DFT results

the gas-phase dissociation Fe(chd)(CO)2 → Fe(CO)2 + chd (chd: 1,3-cyclohexadiene) was studied in PBE0-D3(BJ)//ωB97X-D3(BJ) (remark: not checked against measurements; a ground state's spin is unsure), where its 0 K bond dissociation energy equals 1.80 eV.
An O atom (bonded to 3 Hf at 2.00 to 2.12 Å; 4.4 Å into the monoclinic HfO2(010) from the electrode's outer plane) in a stack of monoclinic HfO2(010) between TiN(001) electrodes with 7.5 more O per nm² was studied in r2SCAN ΔSCF (remark: atoms' shifts narrowly missed their lab check; one small model of the interface; the shift's zero is unsure by a few tenths of an eV), where its oxygen 1s binding energy minus its average over the monoclinic HfO2(010) region 3 to 5.5 Å away from the metal equals -0.28 eV.
Within optB88-vdW on rev-vdW-DF2 geometries, an ordered monolayer of the phosphonic acid C18H39O3P (R-PO(OH)2 → RPO3* + H2, R = octadecyl) on Cu(111) (clean surface) (remark: not checked against measurements; a small difference, which magnifies errors; at one density or more, includes a rearrangement of the surface) is found to have a ΔE_rxn per additional molecule for a coverage change from 4.55 to 5.21 nm⁻² (exothermic if negative) of -1.0 eV.
A missing N atom in sinoite (Si2N2O) (total magnetization (μB): 1 for q = 0, 0 for q = -1) was studied in HSE06 (remark: the same atoms are lower as another defect), where its configuration-coordinate difference ΔQ between the q = 0 and q = -1 equilibrium geometries equals 1.98 amu^½ Å and its largest atom displacement on changing charge state, 0/-1 equals 0.22 Å.
A substitutional Sb impurity at the Sn site in tetragonal rutile SnO2 was studied in r2SCAN with HSE06 band edges (remark: a further charge may be stable; this method missed its lab check), where its highest stable charge state equals 1 e and its lowest stable charge state equals 0.00 e.
A Zn atom (bonded to 4 O; 3.97 Å from the defect) at interstitial H (charge -1; as H on metal; nearest metals In at 2.0 Å, In at 2.0 Å, Zn at 2.8 Å, In at 2.9 Å and In at 3.8 Å) in amorphous In-Zn oxide (In:Zn = 1:1) was studied in r2SCAN (remark: such values missed their lab check; a learned potential made the glass; usually not the lowest form at this charge; the sign means little, as η is near 1), where its ⁶⁷Zn quadrupole coupling constant (C_Q) equals 21.1 MHz and its EFG tensor asymmetry equals 0.98.
the gas-phase reaction CoCp2 → Co + [CH]1[CH][CH][CH]([CH]2[CH][CH][CH][CH]2)[CH]1 was studied in optB88-vdW//PBE0-D3(BJ) (remark: the same calculation in ωB97M-V missed its lab check on main-group barriers; the saddle lies below the separated products; a ground state's spin is unsure; a bond opens before this saddle, over an unknown barrier; the products need a change of spin), where its ΔH‡_298 (single step) equals 250.6 kJ/mol.
oxygen vacancy near the interface of silicon (001) with Si4O5N2 (4.7 Å into the amorphous Si4O5N2 from interface 1, total charge 0, reaction: among the atoms of Si-Si + a free H atom, a step that forms Si-H) was studied in LC-ωPBE (remark: one path at one site in one model; the start was held apart, and is no minimum; not checked against measurements), where its ΔE_rxn equals -3.44 eV.
Within DD-r2SCAN, B on Si's site next to Zn on Si's site in diamond cubic Si in Fd-3m (net spin 1 μB at charge 0 and 0 μB at charge -1) (remark: the spin is unsure; such values missed their lab check) is found to have a vertical photoluminescence energy for electron capture at charge 0 of 0.80 eV and a vertical photoionisation energy for hole release from charge state 0 of 0.35 eV.
The etch step (*N)3Si(NH2) + HF(g) → (*N)2SiF(NH2) + *NH (HF breaking the Si-N back bond) on amorphous Si3N4 surface terminated with 4.3 NH2 and 4.3 NH per nm² (four-coordinate Si site, Si-N = 1.73/1.73/1.79/1.79 Å in the initial state, 1.79 Å bond dissociates, 1.16 nm² periodic cell) was studied in RPBE//r2SCAN+rVV10 (remark: not checked against measurements; its edge-sharing tetrahedra may be unusually reactive; one patch of a glass that a learned potential made; one site of one small amorphous model; the surface is metastable, as it has a lower form), where its reaction energy ΔEr (product relative to isolated reactants) equals -1.36 eV.
the gas-phase reaction Rh(allyl)(C2H4)2 → Rh(C2H4)2 + allyl was studied in ωB97M-V//PBE0-D3(BJ) (remark: not checked against measurements; unsure, as CCSD(T) disagrees), where its bond dissociation enthalpy at 298 K equals 250.5 kJ/mol, its reaction Gibbs free energy at 298 K and 1 bar equals 194 kJ/mol, its reaction Gibbs free energy at 500 K and 1 bar equals 156 kJ/mol and its reaction Gibbs free energy at 700 K and 1 bar equals 118 kJ/mol.
Within RPBE at r2SCAN's lattice, the complex formed by a substitutional Mg impurity at the Si site and an interstitial H atom in alpha-quartz SiO2 (charge -1, C1 symmetry, local vibrational mode: the 3rd highest of 3, mostly of atoms other than the defect's H, in a phonon gap) (remark: its lab check passed, but had no case like this) is found to have a harmonic vibrational frequency (72-site supercell, single k-point) of 880 cm⁻¹.
Pca21-phase Hf0.5Zr0.5O2 with W on 12.5% and vacancies on 6.25% of the cation sites, the vacancies compensating the dopant charge (unstressed, one Zr14Hf12W4O64 SQS, uniform polarization inversion, SA-type oxygen displacement across the cation planes, Pbcm structure on the path) was studied in r2SCAN (remark: the same calculation in r2SCAN+rVV10 missed its lab check; the polar phase is strongly distorted; real films switch at far lower fields), where its forward-switching intrinsic Ec, from the steepest gradient of the energy–polarization path equals 35.7 MV/cm and its intrinsic Ec from the steepest slope of the path (backward) equals 14.6 MV/cm.
Within r2SCAN + Landauer transport, substitutional Cu (Ni site) at the (110) twin boundary of NiSi in the MnP structure (solute concentration per unit boundary area: 2.94 nm⁻²) (remark: this method missed its lab check on pure metals' clean boundaries; may not be converged) is found to have an added area-specific resistance vs. the undoped boundary of -0.12 fΩ m², a specific resistance (resistance × area) of 1.05 fΩ m², an average electron reflection coefficient of 38.9 % and a Landauer G/A of 0.3698 ×10¹⁵ S/m².
gaseous TeH(NHMe)⁻ (doublet, in loosely held pieces, anion of: hydrido(methylamido)tellurium) was studied in ωB97X-D3(BJ), where its q_Hirshfeld(Te) equals -0.77 e and its Hirshfeld ρs(Te) equals 0.00.
SiHCl adsorbed on Si/Ti-terminated Ti5Si3(0001) was studied in rev-vdW-DF2 (remark: the program warned about an electronic state), where its shortest adsorbate-to-substrate Si–Ti bond distance equals 2.43 Å, its shortest adsorbate-to-substrate H–Ti bond distance equals 2.02 Å, its shortest adsorbate-to-substrate Cl–Ti bond distance equals 2.49 Å, its d(Si–H) in the adsorbate equals 1.58 Å and its d(Si–Cl) in the adsorbate equals 2.26 Å.
CH3CH2NHCH3* → CH3CHNHCH3* + H* on Rh(111) was studied in r2SCAN+rVV10//rev-vdW-DF2 (remark: not checked against measurements; the slab's lower magnetic state isn't used), where its reaction energy at infinite separation of the adsorbed species equals -0.29 eV.
The reaction Na-O + H2O → Na-OH + H-O of one molecule with one Na-O bond in non-crystalline Na2Si2O5 (at one 2.48 Å bond chosen for a low-lying TS, where the attacked Na has 4 O neighbors and the leaving O has 1 Si and 3 Na, at 96°, 120° and 121° to the bond) was studied in r2SCAN+rVV10 (remark: a learned potential made the glass; other bonds change too; includes a lasting rearrangement of the glass), where its ΔE_ZPE (free gas + empty glass → pre-reactive complex) equals 0.10 eV and its ZPE(products) − ZPE(free reactant molecule) − ZPE(empty glass) equals 0.09 eV.
The reaction Ga* + 3 F* + 2 CH3OH(g) → Ga vacancy + GaF(OCH3)2(g) + 2 HF(g) at a top Ga atom (originally bonded to 5 F) on fivefold-coordinated site on GaF3(01-12) (2.01 nm² slab cell) was studied in ωB97M-V//r2SCAN+rVV10 (remark: r2SCAN+rVV10 missed its lab check on which materials etch), where its overall reaction energy per removed atom equals 5.02 eV.
The reaction Si-O + H2 → Si-H + H-O of one molecule with one Si-O bond in amorphous SiO2 with one OH group to six Si (modelled as Si36O75H6) (at one 1.63 Å bond picked for a low product, with the attacked Si bonded to 4 O, and the leaving O to 2 Si at an angle of 125° to the bond) was studied in PBE0-D3(BJ) on r2SCAN+rVV10 geometries (remark: the glass is a bond-switching model), where its theoretical Γ-point band gap of the cell before the molecule is introduced equals 8.32 eV, its theoretical Γ-point band gap of the supercell in the pre-reaction complex equals 8.38 eV, its theoretical zone-center band gap of the transition-state supercell equals 7.07 eV and its theoretical supercell band gap at Γ in the product state equals 8.13 eV.
Within r2SCAN, a substitutional S impurity at the O site in ZnGaInO4 in P2/m (ordered cation arrangement, at the O site with 2 Ga and 2 Zn nearest neighbours, mean distance 2.03 Å, net magnetization 1 μB in charge state +1 and 0 μB in charge state 0, metastable structure in charge state 0) (remark: one charge is never the lowest (negative U); such barriers missed their lab check, and real ones can be far lower) is found to have a classical electron capture barrier at charge +1 from the configuration coordinate diagram of 0.40 eV.
the gas-phase dissociative electron attachment e⁻ + HfCl4(NCMe) → HfCl3(NCMe)⁻ + Cl (NCMe: acetonitrile) was studied in ωB97M-V//ωB97X-D3(BJ) (remark: not checked against measurements), where its thermochemical threshold at 0 K equals 3.09 eV.
CH3CH(C)NCHCNC(CH)CH2 adsorbed on the Ni (111) facet was studied in optB88-vdW//rev-vdW-DF2 (remark: the same calculation in rev-vdW-DF2 missed its lab check), where its reaction energy to form it from the gases CH4, NH3 and H2 equals 9.89 eV.
Within r2SCAN-D4//ωB97X-D3(BJ), the gas-phase dissociative electron attachment e⁻ + NbCl4(NHMe) → NbCl4 + NHMe⁻ (remark: not checked against measurements) is found to have a thermochemical threshold at 0 K of 2.36 eV.
An O atom (neighbours Zn at 1.91 Å (which has 4 O), Zn at 2.03 Å (5 O), In at 2.16 Å (6 O), Zn at 2.28 Å (5 O)) in amorphous In-Ga-Zn-O (In:Ga:Zn = 3:1:1) (quenched sample no. 1, free of defects, convolved with a 1 eV broadening function, energies calibrated on the observed peak of ZnO) was studied in r2SCAN with half a core hole (remark: not checked against measurements; a learned potential made the glass), where its O K-edge absorption cross section at the 1st of 5 peaks equals 1.16 Mb, its O K-edge XAS intensity at the top of peak 2 of 5 (as a cross section) equals 1.00 Mb, its oxygen K-edge X-ray absorption cross section at peak 3 of 5 equals 0.67 Mb, its σ_abs at the 4th of 5 O K-edge maxima equals 0.57 Mb and its σ_abs at the 5th of 5 O K-edge maxima equals 0.48 Mb.
Within RPBE ΔSCF on r2SCAN+rVV10 geometries, a Si atom (bonded to 2 H, and to 2 Ni of the surface) of intact adsorbed SiH4 on bare NiAl(110) surface (θ = 1.08 nm⁻²) (remark: not checked against measurements; partly dissociated, with a bond stretched by over 18%) is found to have an EB(Si 2p3/2) + Φ(adsorbate-free surface) − EB(Si 2p3/2 of Si bonded to 4 H in gas-phase SiH4) of -2.30 eV.
Within r2SCAN, S substituting for Ti at the coincidence interface of C54 TiSi2(001) with bcc Ta(110) (one impurity atom per 1.18 nm², supercell of 6:15 surface unit cells, 10.7° in-plane rotation, 1.6% and 0.2% strain applied to tantalum, indexed with a < b < c) (remark: not checked against measurements; an idealized interface, with no sites tried inside the Ta) is found to have a segregation energy at the most stable site, relative to a substitutional site in bulk TiSi2 (negative = favorable segregation) of -3.26 eV.
Within r2SCAN, wurtzite AlN containing 16.7 at.% indium relative to total cations ((0001) epitaxial film, +2% biaxial strain, alloy modeled by one Al40In8N48 SQS) (remark: not checked against measurements) is found to have a low-frequency dielectric constant for E ⊥ c, clamped cell of 8.87 and an ε33^S (static) of 10.23.
Within r2SCAN on r2SCAN+rVV10 geometries, a C atom (in C11H22HfN3; bonded to 2 C and Hf, and to Al and Ru of the surface) of reacted HfCp(NMe2)3 (split into C11H22HfN3 (on Al and Ru) and H (on Ru)) on bare RuAl(110) (coverage 1.00 per nm²) (remark: other products may be lower) is found to have a Q_Bader of C (ground state) of -0.57 e, a final-state partial charge on C from Bader analysis, including the charge of the core hole of -1.26 e and a Bader electron gain ΔN of the adsorbate in response to core ionization (overestimates the transferred charge) of 0.85.
gaseous CCl (name: chloromethylidyne radical) was studied in ωB97X-D3(BJ), where its zero-point energy correction equals 0.056 eV and its ω_harm equals 900 cm⁻¹.
Within ωB97X-D3(BJ), the reactant complex of the gas-phase ligand exchange Nb((CH3)3CN)(N(CH3)2)3 + AlH3 → NbH((CH3)3CN)(N(CH3)2)2 + AlH2(N(CH3)2) (multiplicity = 1) is found to have an entropy difference ΔS vs. free reactants (298 K, 1 bar) of -166.2 J/(mol K), a length of the additional Nb-Al bond between the two reactants of 2.87 Å, a Nb–Al Mayer BO (additional inter-reactant bond) of 0.25, a length of the additional N-Al bond between the two reactants of 1.90 Å, a N–Al Mayer BO (additional inter-reactant bond) of 0.73 and a Hirshfeld partial charge summed over the first reactant's atoms of 0.26 e.
Within r2SCAN, wurtzite ZnO containing 25 at.% beryllium relative to total cations ((0001) monodomain film, in-plane biaxial strain +2%, a single quasi-random Zn36Be12O48 configuration) (remark: not checked against measurements) is found to have a second-order elastic constant C11 of 227 GPa, a second-order elastic constant C12 of 113 GPa, a second-order elastic constant C13 of 106 GPa, a second-order elastic constant C33 of 217 GPa and a second-order elastic constant C44 of 56 GPa.